MoCrSi₂ in P2₁, (001) face, 14.1 Å film by LDA (remark: doubtful: it includes the strain energy of another functional's geometry) => surface energy 2.7 J/m²
BiInI2Br4 in P1, sheet, 1 layer by PBE0@PBE => calculated smallest direct gap 3.966 eV
Sb₂Te₃ in Pnma, neutral V_Sb (6-fold site), 40-atom cell, Sb-rich by SevenNet-l3i5 (machine-learned potential) (remark: doubtful: it includes the strain energy of another functional's geometry) => defect formation energy 0.8 eV
SrBr₂ in Pnma, (100) face, 5.8 Å film by PBEsol => electron affinity 2.8 eV